Computed values

Crystal & Space group & Theory & V/N [Å^3/atom] \\
\hline
cubic Cs$_2$CdZnF$_6$ & Fm$\bar{3}$m, no. 225 & PET-MAD-S 1.6 (machine-learned potential) & 16.3 \\